## AsAuBi (P213)
r2SCAN results
density ρ: 11.07 g/cc
E_compound − E_competing phases: 38 meV/atom
atomization energy per atom: 2.85 eV/atom
density of states at the Fermi energy: 0.50 per eV per atom

## BiInTe (Pnma)
r2SCAN results
density ρ: 6.90 g/cc
E_compound − E_competing phases: -7 meV/atom
atomization energy per atom: 2.64 eV/atom

## Ag2Lu (I4/mmm)
r²SCAN+rVV10 results
density ρ: 10.98 g/cc
E_compound − E_competing phases: -54 meV/atom
atomization energy per atom: 3.96 eV/atom
density of states at the Fermi energy: 0.32 per eV per atom

## ZrGa2 (Cmmm)
r2SCAN results
density ρ: 7.21 g/cc
atomization energy per atom: 4.41 eV/atom
density of states at the Fermi energy: 0.306 per eV per atom

## B2BaGa2O7 (Cmcm)
r²SCAN+rVV10 results
density ρ: 4.66 g/cc
E_compound − E_competing phases: 9 meV/atom
atomization energy per atom: 6.02 eV/atom

## Cu9La3Pd2 (Immm)
r²SCAN+rVV10 results
density ρ: 8.41 g/cc
E_compound − E_competing phases: 60 meV/atom
atomization energy per atom: 4.44 eV/atom
density of states at the Fermi energy: 0.37 per eV per atom

## InMg3 (P63/mmc)
r²SCAN+rVV10 results
density ρ: 3.54 g/cc
E_compound − E_competing phases: -8 meV/atom
atomization energy per atom: 2.13 eV/atom
density of states at the Fermi energy: 0.43 per eV per atom

## NaSbSe2 (R-3m)
r²SCAN+rVV10 results
density ρ: 4.96 g/cc
E_compound − E_competing phases: 23 meV/atom
atomization energy per atom: 3.06 eV/atom
experiment: NaSbSe2 (β, NaCl type, high-temperature modification, Fm-3m): density 4.68 g/cm³ (directly measured, not X-ray density)